{"formula": "(C₂H₆SBr)₂(TeBr₆)", "sg": "P-1, no. 2", "xc": "r2SCAN+D4", "computed direct gap E_g^dir [eV]": 2.02}
{"formula": "AlBaSiH", "sg": "P3m1, no. 156", "xc": "r2SCANh", "computed direct gap E_g^dir [eV]": 1.79, "crystallographic density D_x [g cm⁻³]": 3.80, "formation energy with respect to competing phases [meV atom⁻¹]": -76}
{"formula": "CsAuTe", "sg": "Pnma", "xc": "HSEsol", "computed direct gap E_g^dir [eV]": 2.35, "crystallographic density D_x [g cm⁻³]": 6.28, "formation energy with respect to competing phases [meV atom⁻¹]": 19}
{"formula": "Li₂Te₂O₅", "sg": "C2/c, no. 15", "xc": "hybrid DFT (HSE06)", "computed direct gap E_g^dir [eV]": 3.94}
{"formula": "AuLi₄Cl₅", "sg": "C2/m, no. 12", "xc": "r2SCANh", "computed direct gap E_g^dir [eV]": 3.59, "computed E_g^SOC [eV]": 3.36, "crystallographic density D_x [g cm⁻³]": 3.66, "formation energy with respect to competing phases [meV atom⁻¹]": 12}
{"formula": "BiSrCs", "sg": "P4/nmm, no. 129", "xc": "HSEsol", "computed direct gap E_g^dir [eV]": 1.41, "computed E_g^SOC [eV]": 0.95, "crystallographic density D_x [g cm⁻³]": 4.89, "formation energy with respect to competing phases [meV atom⁻¹]": -56}
{"formula": "Ag₃SBr", "sg": "Pm-3m, no. 221", "xc": "hybrid DFT (HSE06)", "computed direct gap E_g^dir [eV]": 2.87}
{"formula": "CdHgSrF₆", "sg": "P-6, no. 174", "xc": "hybrid DFT (HSE06)", "computed direct gap E_g^dir [eV]": 4.95}
{"formula": "sphalerite-type CdSe", "measured": "band gap = 1.7 eV (zincblende, 300 K)", "xc": "hybrid DFT (HSE06)", "computed direct gap E_g^dir [eV]": 1.49}
{"formula": "AuMgLaP₂", "sg": "P3m1, no. 156", "xc": "hybrid DFT (HSE06)", "computed direct gap E_g^dir [eV]": 1.52}
{"formula": "Cs₂SiAs₂", "sg": "Ibam, no. 72", "xc": "hybrid DFT (HSE06)", "computed direct gap E_g^dir [eV]": 2.11}
{"formula": "AuRbO", "sg": "I4/mmm, no. 139", "xc": "hybrid DFT (HSE06)", "computed direct gap E_g^dir [eV]": 2.84}
{"formula": "ScInN2", "sg": "Pna21", "xc": "hybrid DFT (HSE06)", "computed direct gap E_g^dir [eV]": 3.35}
{"formula": "LaOS", "sg": "Cmce", "xc": "hybrid DFT (HSE06)", "computed direct gap E_g^dir [eV]": 3.07}
{"formula": "Hf₂Mg₃O₇", "sg": "P-1, no. 2", "xc": "HSEsol", "computed direct gap E_g^dir [eV]": 6.07, "crystallographic density D_x [g cm⁻³]": 6.01, "formation energy with respect to competing phases [meV atom⁻¹]": 111}
{"formula": "PdSnBr6", "sg": "R3", "xc": "hybrid DFT (HSE06)", "computed direct gap E_g^dir [eV]": 1.18}
{"formula": "ZnRb₂SiS₄", "sg": "I-4, no. 82", "xc": "hybrid DFT (HSE06)", "computed direct gap E_g^dir [eV]": 4.40}
{"formula": "ordered Sr₁.₅Ca₁.₅P₂", "sg": "R32, no. 155", "xc": "LAK", "computed direct gap E_g^dir [eV]": 1.90}
{"formula": "CrSrBaF₆", "sg": "Pmmm, no. 47", "xc": "r2SCAN+U", "computed direct gap E_g^dir [eV]": 2.97}
{"formula": "TaCaSiO₅", "sg": "C2/c, no. 15", "xc": "DFT (r2SCAN)", "computed direct gap E_g^dir [eV]": 0.27}
{"formula": "BiSbS₂Cl₂", "sg": "Pmc2₁, no. 26", "xc": "hybrid DFT (HSE06)", "computed direct gap E_g^dir [eV]": 2.11}
{"formula": "AgCs₂Br₄", "sg": "Cmmm, no. 65", "case": "no spin", "xc": "HSEsol", "computed direct gap E_g^dir [eV]": 0.45, "crystallographic density D_x [g cm⁻³]": 4.51}
{"formula": "KLiMnTe2", "sg": "I-4m2", "xc": "hybrid DFT (HSE06)", "computed direct gap E_g^dir [eV]": 3.06}
{"formula": "KBO₄H₄", "sg": "I4₁/a, no. 88", "xc": "r2SCAN+rVV10", "computed direct gap E_g^dir [eV]": 5.99}